{"compound": "MgCd2O3", "space_group": "Cmc21", "system": "(110) surface", "method": "r2SCAN", "surface energy [J/m²]": 1.12}
{"compound": "TiCoSi", "space_group": "Pnma", "system": "(210) facet", "method": "r2SCAN", "surface energy [J/m²]": 2.37}
{"compound": "RaTaO3", "space_group": "Pm-3m", "system": "(110) surface", "method": "r2SCAN+rVV10", "surface energy [J/m²]": 1.53}
{"compound": "Hf2Ta4Rh5Ir2Sb7", "space_group": "P1", "system": "(20-1) facet", "method": "r2SCAN", "remark": "may be polar", "surface energy [J/m²]": 1.84}
{"compound": "Sr5NiPd2Zn2", "space_group": "Pnma", "system": "(001) surface, no spin", "method": "r2SCAN", "surface energy [J/m²]": 0.65}
{"compound": "YNb4S8", "space_group": "P63/mmc", "system": "(0001) facet", "method": "r2SCAN", "surface energy [J/m²]": 0.81}
{"compound": "Na7Mg8CdOF23", "space_group": "P1", "system": "(10-1) facet", "method": "r2SCAN+rVV10", "surface energy [J/m²]": 0.82}
{"compound": "K7Sc15S18", "space_group": "R-3", "system": "(0001) facet", "method": "r2SCAN+rVV10", "surface energy [J/m²]": 0.13}
{"compound": "ordered W0.5Mo0.5O3", "space_group": "P-1", "system": "(001) facet", "method": "r2SCAN+U+rVV10", "surface energy [J/m²]": 0.46}
{"compound": "ZnGeN2", "space_group": "Pmc21", "system": "(010) surface", "method": "r2SCAN", "surface energy [J/m²]": 1.25}
{"compound": "Li3Zn4In2AlS10", "space_group": "P1", "system": "(301) facet", "method": "r2SCAN+rVV10", "remark": "may be polar", "surface energy [J/m²]": 0.76}
{"compound": "YPd6Sn", "space_group": "Fm-3m", "system": "(110) facet", "method": "PBEsol", "surface energy [J/m²]": 1.66}
{"compound": "Be2SiS2Cl4", "space_group": "Ibam", "system": "(100) facet", "method": "r2SCAN", "surface energy [J/m²]": 0.02}
{"compound": "barium hexaboride", "space_group": "Pm-3m", "system": "(111) facet", "method": "r2SCAN+rVV10", "surface energy [J/m²]": 2.16}
{"compound": "La2Pd6Si", "space_group": "R-3m", "system": "(10-14) surface", "method": "r2SCAN", "surface energy [J/m²]": 1.32}
{"compound": "CdZn(NH2)F3", "space_group": "Pmn21", "system": "(101) facet", "method": "r2SCAN", "surface energy [J/m²]": 0.31}
{"compound": "Ti4CuC3", "space_group": "P63/mmc", "system": "(0001) facet", "method": "r2SCAN", "surface energy [J/m²]": 1.43}
{"compound": "Ga23Si2As12P11", "space_group": "Cm", "system": "(102) surface", "method": "r2SCAN", "surface energy [J/m²]": 0.82}
{"compound": "Li2Hg3Cd6SnTe4Se8", "space_group": "P-4", "system": "(110) facet", "method": "r2SCAN+rVV10", "remark": "perhaps lowered by a distortion", "surface energy [J/m²]": 0.43}
{"compound": "Li2HgSn2F12", "space_group": "P312", "system": "(11-20) facet", "method": "r2SCAN+rVV10", "surface energy [J/m²]": 0.58}
{"compound": "LaCoSi3", "space_group": "C2/m", "system": "(001) facet, different cut, spin-unpolarized", "method": "r2SCAN", "surface energy [J/m²]": 1.20}
{"compound": "Pb3ZnTi4O12", "space_group": "R3", "system": "(01-12) facet", "method": "r2SCAN", "surface energy [J/m²]": 0.87}
{"compound": "Cu2CdSiSe4", "space_group": "I-42m", "system": "(001) surface", "method": "r2SCAN", "surface energy [J/m²]": 0.30}
{"compound": "PdPtCdSn", "space_group": "Cmcm", "system": "(131) facet", "method": "PBEsol", "surface energy [J/m²]": 1.01}